DFT results

## amorphous InGaZnO4 of low density (4.75 g/cm³), H atom (of a hydroxyl; nearest O at 0.996 and 1.74 Å; its O has Zn at 2.12 Å (which has 4 O), Zn at 2.13 Å (4 O), In at 2.21 Å (6 O)) at interstitial H (charge +1; as a hydroxyl; nearest metals Zn at 2.5 Å, In at 2.6 Å, Zn at 2.6 Å, In at 2.8 Å and In at 3.0 Å)
HSE06 on r2SCAN geometries results
remark: such values missed their lab check, which had only other elements; a learned potential made the glass
²H QCC (C_Q): 0.204 MHz
η_Q: 0.06